Simulation summary

We ran PET-MAD-S 1.6+D3(BJ) (machine-learned potential) on ordered InSe$_{0.5}$S$_{0.5}$ (space group P-6m2) and found that its bulk elastic modulus is 31 GPa.
We ran r2SCAN on Sr2FeBiO6 (space group P4/mmm) and found that its computed E$_{gap}$ is 0.00 eV.